DFT results

H_i point defect near the interface of a-Al2O3 on a-SiO2, host a-SiO2, depth from interface 1: 0.7 Å, bonded neighbors: 1 O at q = +1, 2 Al at q = -1 by r2SCAN (remark: one site in one model; shallow levels aren't counted; its depth differs with its charge) -> q(EF = E_VBM), a-Al2O3 1 e, defect charge state with the Fermi level at the conduction band edge of amorphous Al2O3 -1 e